Calculations on Hf_{Ti} in cubic TiRhCu4 (No. 216) (1 in 4) with PET-OMAD-S (machine-learned potential) yield a substitution energy of -0.6 eV.

With r2SCAN meta-GGA, we obtain for Ge_{Sb} in monoclinic ordered GaAs0.6Sb0.4 (No. 8) (1 in 6) (remark: doubtful) a substitution energy of 0.5 eV.

Calculations on As_{Te} in tetragonal Na5CuO2Te (No. 123) (1 in 4) with N12 (remark: doubtful: it includes the strain energy of another functional's geometry) yield a substitution energy of 2.3 eV.

With HSE06+D3(BJ), we obtain for Cl_{Se} in tetragonal Ti3Se2 (No. 139) (1 in 10) (remark: doubtful: it includes the strain energy of another functional's geometry) a substitution energy of 0.4 eV.